DFT results

RuSi (ruthenium monosilicide) [Pnma] | PBEsol | electron-phonon coupling strength λ 0.374 | electron mean free path at 300 K 4.206 nm